monoclinic Al<sub>5</sub>Ga<sub>2</sub>As<sub>7</sub> (#5), C2 ordered phase, 43% dissimilar pairs by PBE (remark: doubtful: it includes the strain energy of another functional's geometry) → configurational energy relative to the ordered C2 structure containing 48% unlike pairs -0.149 meV/atom